Calculated properties

formula	space group	system	theory	remark	result
AlN	-	Hᵢ–B(Al) center	HSE06 hybrid DFT	shallow levels aren't counted	maximum stable charge 1 e; most negative stable charge state -1 e
C10H10Cl4MnN2	C2/c	(110) surface, ending in HCl over Mn, from the bulk band edges	r²SCAN+rVV10	-	VBM depth below vacuum 6.1 eV